Sc2PtPd (Fm-3m, cubic) by DFT-HSE06 -> D(E) averaged from about 0.4 eV below to about 0.4 eV above EF 0.479 states/eV per atom
BaAuGe (P63/mmc), Rb substituting for Ba, 25% Rb by DFT-HSE06 -> D(E) averaged from about 0.4 eV below to about 0.4 eV above EF 0.632 states/eV per atom
MgRh3Zn2O8 (R-3m) by DFT-HSE06 -> D(E) averaged from about 0.4 eV below to about 0.4 eV above EF 0.222 states/eV per atom
YHg3 (P63/mmc), Au substituting for Hg, 1 in 18 by HISS -> D(E) averaged from about 0.4 eV below to about 0.4 eV above EF 0.403 states/eV per atom
InCoTiS3 (P21/m, monoclinic), S(i) (q = 0), 36 atoms per supercell by optPBE-vdW -> D(E) averaged from about 0.4 eV below to about 0.4 eV above EF 0.463 states/eV per atom, spin polarisation near the Fermi level -13.69 %, total spin moment ms of the cell 6.914 Bohr magnetons, highest spin magnetic moment among all atomic sites 1.226 Bohr magnetons
La14InSn (P4/mmm, tetragonal), v(La) (q = 0) (site 2 of 5), 32 atoms per supercell by r²SCAN+SOC -> D(E) averaged from about 0.4 eV below to about 0.4 eV above EF 1.355 states/eV per atom
Y2RhPd (P4/mmm), neutral Pd vacancy, 32-atom cell by DFT-PBEsol -> D(E) averaged from about 0.4 eV below to about 0.4 eV above EF 0.587 states/eV per atom
Y3Zn2Al3 (Cmcm, orthorhombic) by HSEsol -> D(E) averaged from about 0.4 eV below to about 0.4 eV above EF 0.540 states/eV per atom
ordered Zn2MgIn0.25Ga0.75 (P-1, triclinic) by DFT-r2SCAN -> D(E) averaged from about 0.4 eV below to about 0.4 eV above EF 0.311 states/eV per atom, ΔH_mix relative to Zn2GaMg (C2/m) and Zn2InMg (C2/m) 7.199 meV per atom
tungsten diarsenide (C2/m, monoclinic), Sc(W), 1 of 12 replaced by HSE03 -> D(E) averaged from about 0.4 eV below to about 0.4 eV above EF 0.322 states/eV per atom
WPd7 (I4/mmm) by DFT-r2SCAN -> D(E) averaged from about 0.4 eV below to about 0.4 eV above EF 0.758 states/eV per atom
NiCu2 (P-3m1, trigonal), v(Ni) (q = 0), 27 atoms per supercell by DFT-HSE06 -> D(E) averaged from about 0.4 eV below to about 0.4 eV above EF 0.247 states/eV per atom, spin polarisation near the Fermi level -28.45 %, highest spin magnetic moment among all atomic sites 0.825 Bohr magnetons
NbCoAl (Amm2) by DFT-PBEsol -> D(E) averaged from about 0.4 eV below to about 0.4 eV above EF 0.950 states/eV per atom
Sr3LaTaAl3O12 (Amm2, orthorhombic), v(Sr) (q = 0) (site 1 of 2), 40 atoms per supercell by rMS-RPBEl -> D(E) averaged from about 0.4 eV below to about 0.4 eV above EF 0.558 states/eV per atom
hexagonal Ti3Sn, Ir(Sn), 1 of 6 replaced by HSE12 -> D(E) averaged from about 0.4 eV below to about 0.4 eV above EF 0.563 states/eV per atom
PdPt19Al12 (Cm, monoclinic) by r²SCAN+SOC -> D(E) averaged from about 0.4 eV below to about 0.4 eV above EF 0.285 states/eV per atom
AgCuTl2Cl6 (I4/mmm), Ga substituting for Tl, 1 in 8 by DFT-r2SCAN -> D(E) averaged from about 0.4 eV below to about 0.4 eV above EF 0.227 states/eV per atom
Zr3Ta5C8 (Cm, monoclinic), v(Zr) (q = 0) (site 3 of 3), 48 atoms per supercell by DFT-PBEsol -> D(E) averaged from about 0.4 eV below to about 0.4 eV above EF 0.287 states/eV per atom
Zr3SSe4Te (P3m1, trigonal), I(S), 1 of 4 replaced by r²SCAN+rVV10 -> D(E) averaged from about 0.4 eV below to about 0.4 eV above EF 0.246 states/eV per atom
Mo2RhPt (Pmm2, orthorhombic) by r²SCAN+SOC -> D(E) averaged from about 0.4 eV below to about 0.4 eV above EF 0.605 states/eV per atom
WMoPtAl9 (P312), neutral W-on-Al antisite (site 2 of 4), 36-atom cell by DFT-HSE06 -> D(E) averaged from about 0.4 eV below to about 0.4 eV above EF 0.373 states/eV per atom
Y3Au7Ga4 (P-1, triclinic), v(Y) (q = 0) (site 2 of 2), 28 atoms per supercell by DFT-r2SCAN -> D(E) averaged from about 0.4 eV below to about 0.4 eV above EF 0.436 states/eV per atom
TaW8Mo3 (C2/m), neutral Ta-on-Mo antisite (next to 2 Mo and 6 W), 36-atom cell by DFT-r2SCAN -> D(E) averaged from about 0.4 eV below to about 0.4 eV above EF 0.424 states/eV per atom
ordered LaRuGe0.5Si0.5 (P4mm, tetragonal), Ge(Si) (q = 0), 24 atoms per supercell by DFT-HSE06 -> D(E) averaged from about 0.4 eV below to about 0.4 eV above EF 0.564 states/eV per atom